Computed values

orthorhombic Zr2TiIr3 (space group Imma)
functional: DFT-r2SCAN
calculated band gap in the presence of spin-orbit coupling: 0.00 eV

orthorhombic La6CuAg5 (space group Cmmm)
functional: DFT-r2SCAN
average Bader volume of La: 24.8 Å3
average Bader volume of Cu: 26.5 Å3
average Bader volume of Ag: 30.1 Å3

hexagonal CsGdSeS (space group P6_3mc)
functional: r2SCAN+rVV10
Vzz(Cs): -16.2 ×10²¹ V/m²
EFG asymmetry parameter η at the Cs site: 0.00
absolute value of eQV_zz/h at the cesium nucleus: 1.34 MHz
Cs NQR frequency ν_NQR (highest line): 0.287 MHz
Vzz(Gd): 4.67 ×10²¹ V/m²
EFG asymmetry parameter η at the Gd site: 0.01

antiperovskite Mn3SnN, 119Sn Mössbauer spectrum
functional: DFT-r2SCAN
isomer shift at Sn nuclei (CaSnO3 or SnO2 standard): 1.76 mm/s
quadrupole splitting (QS) at the Sn site: -0.38 mm/s
Vzz(Sn): 4.63 ×10²¹ V/m²
EFG asymmetry parameter η at the Sn site: 0.00

tetragonal SrGeP (space group P4/nmm)
functional: r2SCAN+rVV10
Re εr at 633 nm wavelength: 8.4
ε″(633 nm): 10

orthorhombic BaHfSe3 (space group Cmcm)
functional: r2SCAN+rVV10
volume per atom: 29.2 Å³ per atom

Ca2Mn2Si4O11(OH)4·2H2O (space group C2)
functional: r2SCAN+U
Js: 0.28 T

monoclinic SrGd2Co2O7 (space group P2_1)
functional: r2SCAN+U
dNN(Co–O): 1.85 Å
dNN(Gd–O): 2.22 Å
dNN(Sr–O): 2.58 Å

tetragonal ZrV (space group P4/nmm)
functional: DFT-r2SCAN
largest sphere-integrated spin magnetisation: 1.88 μB

BaFe2P2 (space group I4/mmm)
functional: DFT-r2SCAN
remark: metallic, and in good metals electrons carry most of the heat
bulk-to-shear modulus ratio: 1.37
longitudinal elastic wave velocity (vl): 4.82 km s⁻¹
vt: 2.93 km s⁻¹
mean sound speed: 3.24 km s⁻¹
Debye temperature TD: 360 K
lower limit of lattice thermal conductivity: 0.83 W/(m K)

tetragonal TmAu4 (space group I4/m)
functional: DFT-r2SCAN
average Bader volume of Tm: 13.4 Å3
average Bader volume of Au: 19.9 Å3

tetragonal Cs2PaSI5 (space group I4mm)
functional: r2SCAN+rVV10
volume per atom: 43.5 Å³ per atom